Computed values

Formula & Symmetry & System & Functional & Remark & Result \\
\hline
YbAl2Sb2 & P-3m1 & - & DFT (PBEsol) & - & bulk modulus B 53 GPa \\
RhEuP & P2$_{1}$3 & - & PBE+U & - & largest on-site spin moment 6.710 μ_B \\
InAlPAs & R3m & -0.5% biaxial strain in the (0001) plane & GFN1-xTB (tight binding) & - & average volume per atom 23.5 Å³/atom \\
AlTlF$_{4}$ & P4/mmm & - & rSCAN & doubtful: it includes the strain energy of another functional's geometry & heat of formation -3.25 eV/atom \\